Q: What does r²SCAN+D3(BJ) give for oxygen substituting for fluorine (site 2 of 6) in a sheet of Bi2 F12 Zn1 (dopant: O, 8.33%)?
A: The net spin moment of the cell is 1 μB and the largest spin moment on one atom is 0.897 μB.

Task: estimate the GGA-PBEsol result for Co3 Ru3 Ti1 W1 (P-4m2).
Answer: density of states within about 0.4 eV of the Fermi level 1.103 states/eV per atom

Task: estimate the SevenNet-0 (machine-learned potential) result for a neutral iridium-on-uranium antisite in Ir1 Sn1 U1 (P-62m) (27-site supercell, all Δμ = 0 relative to the elemental phases).
Answer: formation energy 1.0 eV

Task: estimate the GGA-PBEsol result for Au1 Sc4 Se3 (P2/c).
Answer: density of states within about 0.4 eV of the Fermi level 0.560 states/eV per atom

Task: estimate the HISS result for Sr2MgZn (P4/mmm).
Answer: density of states within about 0.4 eV of the Fermi level 0.696 states/eV per atom, shear modulus (Hill average) 13.82 GPa, Young's modulus (Hill average) 34.10 GPa, elastic constant C11 36.32 GPa, elastic constant C12 12.26 GPa and elastic constant C13 17.10 GPa

Q: What does DFT-LDA give for a (10-10)-cut slab of Al3 Cu1 Ni2 Y3 (thickness ≈ 12 Å, indices referred to the ordered cell, La substituted for the outermost Y)?
A: The work function is 2.8 eV.

Q: What does r2SCAN meta-GGA give for the (001) facet of As2 La3 P1 (Immm) (t_film = 19.3 Å)?
A: The work function is 3.5 eV.

Q: What does GGA-PBEsol give for phosphorus substituting for nitrogen (site 7 of 7) in Al3 Ga1 In3 N7 (Cm) (site fraction 1/21)?
A: The computed widest gap near the Fermi level is 0.521 eV and the computed gap between filled and empty levels is 0.521 eV.

Q: What does GGA-PBEsol give for the (110) facet of C1 N4 Nb1 Ti4 (I4/mmm) (t_film = 8.5 Å)?
A: The surface energy is 1.5 J/m².

Task: estimate the GGA-PBEsol result for Ga1 Mn1 Nb1 Ni1 (F-43m).
Answer: volume 13 Å³ per atom

Q: What does BEEF-vdW give for a neutral copper-on-molybdenum antisite (8-fold site) in Cu1 Mo4 Nb5 (P4/mmm) (periodic cell with 40 atoms)?
A: The density of states within about 0.4 eV of the Fermi level is 0.820 states/eV per atom.

Q: What does r2SCAN meta-GGA give for Co2 Ni5 Pd2 (C2/m)?
A: The volume is 12 Å³ per atom.